compound	space group	system	method	result
tetragonal CoPt3AgCd3	P4mm	with the lattice vectors of CoAu3AgCd3	GGA-PBE	net magnetic moment 0.22 μB/atom
SrSnGe2	P4/mmm	at 0.5 GPa	GGA-PBE	volume 24.5 Å³/atom